DFT results

* Cs2RbBi2Br9 in P321, no. 150: r2SCAN+rVV10 heat of formation -1.40 eV per atom
* CsRbAuI in R3m, no. 160: r2SCAN+rVV10 heat of formation -0.93 eV per atom